lanthanum indium antimonide (La<sub>10</sub>In<sub>3</sub>Sb<sub>3</sub>) (P-62m), neutral In vacancy defect, 32 atoms per supercell by HSE06 hybrid DFT => near-Fermi-level density of states (DOS, window half-width ≈ 0.4 eV) 0.829 states/eV per atom
Sr2PdNi3As4 (P-4m2), neutral As interstitial, 30-atom cell by r2SCAN meta-GGA => near-Fermi-level density of states (DOS, window half-width ≈ 0.4 eV) 0.450 states/eV per atom
4Hc-TaSe2 (P63mc), C substituting for Se (site 1 of 4), 1 in 24 by rVV10 => near-Fermi-level density of states (DOS, window half-width ≈ 0.4 eV) 0.624 states/eV per atom
hafnium selenide (Hf<sub>5</sub>Se<sub>8</sub>) (C2/m) by DFT (PBEsol) => near-Fermi-level density of states (DOS, window half-width ≈ 0.4 eV) 0.381 states/eV per atom
Ru<sub>2</sub>CoCu<sub>2</sub>Al<sub>5</sub> intermetallic (P4mm) by mBEEF => near-Fermi-level density of states (DOS, window half-width ≈ 0.4 eV) 0.374 states/eV per atom, spin polarisation in the vicinity of the Fermi level -0.07 %, max. atomic spin moment m<sub>s</sub> 0.684 μB
Fe<sub>9</sub>Pt<sub>2</sub>Ni intermetallic (P4/mmm), neutral Ni vacancy defect, 48 atoms per supercell by DFT (PBEsol) => near-Fermi-level density of states (DOS, window half-width ≈ 0.4 eV) 1.215 states/eV per atom, spin polarisation in the vicinity of the Fermi level -29.81 %, total spin moment per cell 98.15 μB, max. atomic spin moment m<sub>s</sub> 2.704 μB
Cu4GaGe (Imma), Pt substituting for Cu (next to 7 Cu, 4 Ga and 1 Ge), 3.12% Pt by r2SCAN meta-GGA (remark: doubtful: the cells may differ in a second way, such as a distortion that only some of them made, so their differences needn't come from the stated change) => near-Fermi-level density of states (DOS, window half-width ≈ 0.4 eV) 0.229 states/eV per atom
MnPt<sub>12</sub>In<sub>3</sub> intermetallic (P4/mmm), neutral In vacancy defect (site 2 of 2), 32 atoms per supercell by r2SCAN meta-GGA => near-Fermi-level density of states (DOS, window half-width ≈ 0.4 eV) 0.718 states/eV per atom, spin polarisation in the vicinity of the Fermi level 5.38 %, total spin moment per cell 8.97 μB, max. atomic spin moment m<sub>s</sub> 4.076 μB